We ran DFT (r2SCAN) on Nb3MoMn8 (space group P1, No. 1) and found that its states at the Fermi level per eV per atom of its element (Nb 4d) is 0.89, its states at the Fermi level per eV per atom of its element (Mo 4d) is 0.89 and its states at the Fermi level per eV per atom of its element (Mn 3d) is 0.56.